crystal	symmetry	case	method	remark	result
SiO2(101) (α-cristobalite, single SiOH: 4.9 nm⁻²)	-	surface O atom (bonded to Si, and to W of the adsorbate; 0.3 Å below the adsorbate-free surface's top heavy atom) beside the adsorbed product of the step O-WCl4* + BEt3 → O-WEtCl3* + BEt2Cl (earlier: WCl5 binds at O-H and loses Cl as HCl), surface concentration Γ = 0.61 nm⁻²	r2SCAN on r2SCAN+rVV10 geometries	the product may have lower forms	Bader charge of O (ground state) -1.29 e; Bader charge of O (with the core hole, counting its charge) -0.80 e
monoclinic hafnium(IV) oxide	-	lutetium–copper defect pair (Lu_Hf–Cu_i), charge -1, spin 1/2, about C1 symmetry, nucleus: Hf with 7 O at 2.07 to 2.28 Å and 1 Cu at 2.69 Å, 2.69 Å from the atom with the most spin	PBEsol on HSE06 geometries	this charge is never the stable one	net spin on the atom (in its Voronoi cell) 0.086 electrons
a-Ga-Zn-O (cation ratio Ga:Zn = 2:1)	-	Zn atom (bonded to 4 O; 3.16 Å from the defect) at an O vacancy (charge +2; the missing O was bonded to 2 Ga and 1 Zn; nearest metals Ga at 1.9 Å, Ga at 2.0 Å, Zn at 2.0 Å, Zn at 3.2 Å and Ga at 3.3 Å)	r2SCAN	such values missed their lab check; a learned potential made the glass; includes a lasting rearrangement of the glass	quadrupole coupling C_Q of ⁶⁷Zn -28.0 MHz; field-gradient asymmetry η 0.78
Al(CH3)F(ads) → AlF(ads) + CH3(ads) on Ni2Al3(10-11) with Al termination	-	-	optB88-vdW//rev-vdW-DF2	the same calculation in rev-vdW-DF2 missed its lab check; the barrier may be too low, as DFT didn't follow the whole path	activation barrier from the adsorbed reactant 0.48 eV
amorphous In-Ga oxide (In:Ga = 3:1)	-	In atom (bonded to 5 O and 1 H; to 5 O without the defect; 2.09 Å from the defect) at an O vacancy with one H 2.6 Å away (charge -1; as H on metal; the missing O was bonded to 3 In; the metals nearest to the vacant site are In at 1.6 Å, In at 2.2 Å, In at 2.5 Å, In at 2.8 Å and Ga at 3.0 Å)	LAK on r2SCAN geometries	such values missed their lab check, which had only other elements; a learned potential made the glass; it may ionize in a larger cell; metals trap two of the electrons, and in HSE06 such forms are almost never as stable as charge +1	quadrupole coupling C_Q of ¹¹⁵In 200 MHz
H3O⁺-mediated hydrolytic cleavage of the Si-O linkage in Si(OH)3-OSi(CH3)3, a cluster model for a silylated oxide or low-k dielectric film, in water	-	microsolvated by 3 extra waters, 1 mol/L etchant, associative route	ωB97M-V/SMD//B3LYP-D4	this method missed its lab check; probably too high, as the hydronium must stay beside the bond	electronic energy of the reactant complex relative to the separated reactants -47.0 kJ/mol; electronic energy of the first transition state relative to the separated reactants (Si-O forms and 2 H transfers) 13.3 kJ/mol; electronic energy of the intermediate relative to the separated reactants (adduct) 3.7 kJ/mol; electronic energy of the second transition state relative to the separated reactants (Si-O breaks and H transfer) 19.3 kJ/mol; electronic energy of the product complex relative to the separated reactants -25.4 kJ/mol
amorphous Ga-Zn oxide (Ga:Zn = 5:1)	-	Ga atom (bonded to 4 O; 3.80 Å from the defect) at an O vacancy holding one H (charge +1; as H on metal; the missing O was bonded to 3 Ga and 1 Zn; nearest metals Ga at 1.7 Å, Ga at 2.1 Å, Ga at 2.3 Å, Zn at 2.8 Å and Ga at 3.5 Å)	r2SCAN	not checked against measurements; a learned potential made the glass; without the cell's charged background, about 0.2 eV higher per unit of positive charge; with the core hole its sign may differ	initial-state Ga 1s binding-energy shift (relative to its element's mean in the defect-free film) 0.31 eV; initial-state Ga 1s binding-energy shift (relative to the same atom without the defect) 0.15 eV
a 2-atom Bi cluster on bare RuAl(110)	-	lowest heaped or upright form	PBEsol	-	shortest Bi-Bi distance within the cluster 2.74 Å; shortest distance to a surface Ru atom 2.69 Å; net Bader charge on the cluster 0.06 e; net Hirshfeld spin moment on the cluster 0.7 μB; adhesion energy against the free cluster frozen in this shape (positive if bound) 2.11 eV
(2×1)-reconstructed Ge(100) surface with each dimer atom capped by a single H	-	band of the skeletal bend at N bonded to two C and Hf (mixed with the skeletal bend at Hf bonded to Ge and three N; the higher in wavenumber of 2 such; one mode per cell) at the reacting site after the step Ge-H* + Hf(NEtMe)4 → Ge-Hf(NEtMe)3* + HNEtMe, A_cell = 1.3 nm²	PBEsol	not checked against measurements; the product may have lower forms	infrared intensity (per cell, field normal to the surface) 0.8 km/mol
hexagonal La2O3(0001) hydroxylated to 10.0 OH groups/nm²	-	surface O atom (bonded to H and 2 La; accepting an H bond from O; 0.1 Å below the adsorbate-free surface's top heavy atom) beside reacted SiH2I2 (split into H2ISi (on O) and I (on La)), surface concentration Γ = 0.83 nm⁻²	PBEsol ΔSCF on r2SCAN+rVV10 geometries	its lab check passed, but had no case like this; one of several forms of this termination; the surface is metastable, as it has a lower form; other products may be lower; a little less sure, as it converged slowly	core-level O 1s binding energy (from the vacuum level of the adsorbate-free surface, calibrated to one measured line) 534.48 eV
diamond cubic elemental silicon	Fd-3m	germanium–carbon defect pair (Ge_Si–C_i), net magnetization 1 μB (q = +1), 0 μB (q = 0)	HISS + one-dimensional multiphonon theory with HSE06 coupling	other routes probably dominate; such values missed their lab check badly, and real capture can be far faster	direct multiphonon capture cross-section at 300 K (electron capture at charge +1) 8.2e-23 cm²; direct multiphonon capture cross-section at 300 K (hole capture at charge 0) 2.3e-17 cm²
β-Ga2O3	C2/m	Ca on Ga's site next to a vacancy of Ga, on the Ga site with 4 O neighbours at a mean 1.84 Å and the Ga site with 6 O neighbours at a mean 2.00 Å, net spin 0 μB at charge -2 and 1 μB at charge -3, in a metastable form at charge -2	r2SCAN	one charge is never the lowest (negative U); may be a broken-symmetry spin state; the pair isn't bound at some charges; an unsure charge correction; this method missed its lab check	transition level above valence band (-2/-3) 0.90 eV; transition level below conduction band (-2/-3) 2.12 eV
bare α-Al2O3(0001)	-	reaction WF5* → WF4* + F* (further dissociation; following WF6 → WF5* + F*; the grafted W is bonded to three O of the surface), 1.37 nm² cell	r2SCAN+rVV10	the starting surface has a lower form	W-F distance at the transition state (a bond that the reaction breaks) 2.54 Å; lower bound on the transition state's imaginary frequency 126 cm-1
amorphous InGaZnO4 with 6.9 OH/nm²	-	band of the bend of OH bonded to Ga and In (the higher in wavenumber of 2 such; one mode per cell) at the reacting site before the step O-H* + O-MoO2Cl* → (O)2MoO2* + HCl (earlier: MoO2Cl2 binds at O-H and loses Cl as HCl), A_cell = 1.2 nm²	rev-vdW-DF2	such values missed their lab check in r2SCAN+rVV10; one small patch, and a learned potential made the glass	harmonic wavenumber 1097 cm-1
amorphous In-Ga-Zn oxide (In:Ga:Zn = 4:1:1)	-	In atom (bonded to 5 O; 2.45 Å from the defect) at an O vacancy (charge 0; the missing O was bonded to 4 In; nearest metals In at 1.8 Å, In at 2.0 Å, In at 2.4 Å, In at 2.7 Å and In at 3.6 Å)	HSE06 on r2SCAN geometries	such values missed their lab check, which had only other elements; a learned potential made the glass; it may ionize in a larger cell; the sign means little, as η is near 1	quadrupole coupling C_Q of ¹¹⁵In -259 MHz
the reaction (CH3)3CNH2* → CH3C(CH2)(CH3)NH2* + H* on Ru(0001) precovered with 1.3 dmbd per nm²	-	1.59 nm² cell, dmbd: 2,3-dimethylbutadiene	r2SCAN+rVV10//rev-vdW-DF2	the same calculation in rev-vdW-DF2 missed its lab check on clean surfaces' barriers; any barrier to entering the layer is left out	energy of the transition state relative to the gas-phase reactant -0.79 eV